First-principles data

ligand-release step Mo((CH₃)₃CN)2(N(CH₃)₂)2_ads → Mo((CH₃)₃CN)(N(CH₃)₂)2_ads + (CH₃)₃CN_ads on H-precovered Mo(321) (7.8 H per nm²), surface cell area 1.67 nm²; optB88-vdW//rev-vdW-DF2 (remark: the same calculation in rev-vdW-DF2 missed its lab check on clean surfaces' barriers; the clean surface's value is doubtful); ETS(covered) − ETS(clean), both relative to the gas phase 0.51 eV
the reaction CH3CH2I* → CH2CH2I* + H* on Rh(111) precovered with 9.9 CO per nm², 1.01 nm² cell; harmonic transition-state theory on r2SCAN+rVV10//rev-vdW-DF2 (remark: the same calculation in rev-vdW-DF2 missed its lab check on clean surfaces' barriers; the slab's lower magnetic state isn't used); log10 of the forward rate coefficient in s⁻¹ at 200 °C -0.3; log10 of the forward rate coefficient in s⁻¹ at 300 °C 1.9; log10 of the forward rate coefficient in s⁻¹ at 400 °C 3.3; log₁₀(k_−1/s⁻¹), reverse step, per site with θ = 1 for each reacting adsorbate, T = 300 °C 8.6; base-10 logarithm of the reaction probability per incident gas molecule at 300 °C, if not blocked by the layer -5.2
amorphous Ga2O3, O atom (bonded to 3 Ga at 1.86 to 1.95 Å), defect-free, quenched sample 8; r2SCAN with semicore states (remark: such values missed their lab check; a learned potential made the glass); C_Q(¹⁷O) 6.21 MHz
non-crystalline In-Ga oxide of metal composition In:Ga = 2:1, O atom (bonded to 3 In and 1 Ga; to 2 In and 1 Ga without the defect; 2.51 Å from the defect) at interstitial H (charge -1; as H on metal; nearest metals In at 1.8 Å, In at 2.3 Å, Ga at 2.5 Å, In at 3.2 Å and Ga at 3.5 Å); DFT (r2SCAN) (remark: not checked against measurements; a learned potential made the glass; usually not the lowest form at this charge; without the cell's charged background, about 0.2 eV higher per unit of positive charge; with the core hole its sign may differ); initial-state O 1s core-level binding energy shift relative to the O average in the defect-free film -0.19 eV; initial-state contribution to the O 1s binding energy shift, referenced to the same atom with no defect present -0.12 eV
bare NiAl(110), surface Al atom (bonded to 6 Ni and 2 Al, and to Cl of the adsorbate; 0.1 Å above the adsorbate-free surface's top heavy atom; one of 4 alike) beside intact adsorbed NbCl5, coverage 1.08 per nm²; r2SCAN on r2SCAN+rVV10 geometries; Bader effective charge of aluminum in the ground state 1.78 e; QTAIM charge of Al in the presence of the core hole, including the hole's charge 0.33 e
Br at one N site 4.8 Å deep in the N-terminated ε-TaN(10-11) slab; rev-vdW-DF2; vertical offset of Br above the highest atoms of the clean substrate -4.78 Å; Br offset from the lattice site 0.18 Å; r(Br–nearest Ta) 2.31 Å; r(Br–nearest N) 2.78 Å; Bader charge of the bromine atom -0.78 e; maximum displacement of the host atoms 0.41 Å
a-InGaZnO₄ (cooling rate 270 K/ps), Ga atom (bonded to 4 O; to 5 O without the defect; 1.95 Å from the defect) at an O vacancy (charge +2; the missing O was bonded to 1 In and 2 Ga; nearest metals Ga at 2.0 Å, In at 2.1 Å, In at 2.8 Å, Ga at 3.0 Å and Ga at 3.1 Å); DFT (r2SCAN) (remark: not checked against measurements; a learned potential made the glass; without the cell's charged background, about 0.2 eV higher per unit of positive charge; with the core hole its sign may differ); initial-state Ga 1s core-level binding energy shift relative to the Ga average in the defect-free film 0.35 eV; initial-state contribution to the Ga 1s binding energy shift, referenced to the same atom with no defect present 0.41 eV
non-crystalline Ga-Zn oxide of metal composition Ga:Zn = 5:1, O atom (bonded to 3 Ga; 3.64 Å from the defect) at an O vacancy (charge 0; the missing O was bonded to 3 Ga; nearest metals Ga at 1.6 Å, Ga at 1.7 Å, Ga at 2.3 Å, Ga at 3.2 Å and Ga at 3.3 Å); HSE06 on r2SCAN geometries (remark: such values missed their lab check; a learned potential made the glass; includes a lasting rearrangement of the glass); C_Q(¹⁷O) 5.52 MHz